First-principles data

substrate-free HfO₂ film 5 cation layers thick, cut parallel to the (111) plane of the non-polar Pbcn crystal, indexed using lattice parameters 4.9, 5.7 and 5.2 Å, applied biaxial strain of +1.5%, nothing adsorbed / r2SCAN+rVV10 (remark: not checked against measurements) / σ_11 for bulk material strained to match the film (axis 1 along the 7.25 Å in-plane cell edge, tension positive) 5.62 GPa / bulk stress σ_yy at the same strain (y in-plane and perpendicular to the 7.25 Å cell edge, tension positive) 4.68 GPa / unsigned in-plane shear stress of the strain-matched bulk in the direction of the 7.25 Å cell edge 0.58 GPa / σ_surf along the 7.25 Å cell vector (tension-positive convention) 1.09 N/m / surface stress τ transverse to the 7.25 Å unit-cell edge (τ > 0 tensile) 1.10 N/m / surface shear stress magnitude along the 7.25 Å cell vector 0.61 N/m